| compound | case | theory | remark | ZPE [eV] |
|---|---|---|---|---|
| gaseous Ge(MeCp)2 | name: bis(methylcyclopentadienyl)germanium | ωB97X-D3(BJ) | - | 6.074 |
| gaseous V(tBu)Cl3⁺ | triplet, rearranged, cation of: (tert-butyl)trichlorovanadium | ωB97X-D3(BJ) | - | 3.450 |
| gaseous As(OH)(OiPr)2 | name: hydroxydiisopropoxyarsine | ωB97X-D3(BJ) | - | 5.783 |
| gaseous SeCl(NHtBu)⁺ | doublet, cation of: (tert-butylamido)chloroselenium | ωB97X-D3(BJ) | the ion is at best metastable | 3.814 |
| gaseous Cu(OH)(iPr-amd)⁻ | singlet, rearranged, anion of: (N,N'-diisopropylacetamidinato)(hydroxo)copper | ωB97X-D3(BJ) | - | 6.979 |
| gaseous Te(OiPr)2 | name: diisopropoxotellurium | ωB97X-D3(BJ) | - | 5.380 |
| gaseous Y(allyl)3⁻ | doublet, anion of: tris(allyl)yttrium | ωB97X-D3(BJ) | - | 5.489 |
| gaseous La(NHMe)3⁺ | doublet, rearranged, cation of: tris(methylamido)lanthanum | ωB97X-D3(BJ) | - | 4.300 |
| gaseous CuF(hfac)⁺ | triplet, cation of: fluoro(hexafluoroacetylacetonato)copper | ωB97X-D3(BJ) | a ground state's spin is unsure | 1.871 |
| gaseous W(vtms)(CO)4⁻ | doublet, rearranged, anion of: tetracarbonyl(vinyltrimethylsilane)tungsten | ωB97X-D3(BJ) | - | 5.105 |